Calculated properties

* Ba2NiSnO6 in Fm-3m, #225: PBE+U density 6.46 g/cm³, states at Fermi level 0.60 per eV per atom
* BaMg2Bi2 in P-3m1: r2SCAN meta-GGA density 5.85 g/cm³, cohesive energy 2.80 eV/atom; vs measured: density 5.95 g/cm³ (Al2CaSi2 type, X-ray density)
* GdAgGe in P63mc, #186: r2SCAN meta-GGA density 8.69 g/cm³, energy above competing phases 32 meV/atom, cohesive energy 4.23 eV/atom, states at Fermi level 0.08 per eV per atom
* Mn4FeSb5 in C2/m: r2SCAN meta-GGA density 6.99 g/cm³, energy above competing phases 33 meV/atom, cohesive energy 3.19 eV/atom, states at Fermi level 0.46 per eV per atom
* Ba3PtC2 in R-3, #148: HSE06 hybrid DFT density 4.90 g/cm³, energy above competing phases 212 meV/atom
* Mg5S4Br2 in P3m1, #156, treated as non-magnetic: r²SCAN+rVV10 density 3.00 g/cm³, cohesive energy 3.82 eV/atom
* Ca3Mn2Si3O12 in I41/a: r²SCAN+U density 3.82 g/cm³, energy above competing phases 5 meV/atom
* EuTa2O6 in P-31m, #162: r2SCAN meta-GGA density 7.96 g/cm³, cohesive energy 7.14 eV/atom
* Sc4Be3Ge4 in P-6m2, #187: r2SCAN meta-GGA density 4.51 g/cm³, energy above competing phases 68 meV/atom, cohesive energy 4.54 eV/atom, states at Fermi level 0.51 per eV per atom
* KCoF4 in Cmcm, #63: r²SCAN+U density 3.26 g/cm³, energy above competing phases 9 meV/atom
* Rb4Si2Se3S3 in Cm, #8: r²SCAN+rVV10 density 3.30 g/cm³, cohesive energy 3.75 eV/atom
* Tl2AuTaTe4 in I-42m, #121: r²SCAN+rVV10 density 8.67 g/cm³, cohesive energy 3.63 eV/atom